First-principles data

AlB3O6 [P63/m] was studied in G0W0@r²SCAN, where its computed E_g^dir (G0W0+SOC) equals 9.89 eV and its computed E_g,dir − E_g (G0W0+SOC) equals 0.00 eV.